Computed values

Compound  Symmetry  System  Functional  Remark  Result
monoclinic Sn₂Si₂SbPAs₂  C2  -  hybrid DFT (HSE06)  doubtful: it includes the strain energy of another functional's geometry  formation energy 0.14 eV/atom
tetragonal VMo₈  I4/mmm  +2.4% biaxial strain parallel to (001), zero out-of-plane strain  DFT-PBEsol  -  theoretical E_gap 0.00 eV
monoclinic Pb₅SO₈  P2₁/c  +2% biaxial strain parallel to (001)  GW (G₀W₀@PBE)  -  theoretical direct band gap 3.182 eV
monoclinic Sr₅LaN₄  C2/m  -0.5% biaxial strain parallel to (100)  DFT-PBEsol  doubtful: the average over energy may be far from the value at the Fermi level itself, and can even change the other way  electronic DOS in a window of about ±0.2 eV centered on the Fermi energy 0.324 states/eV per atom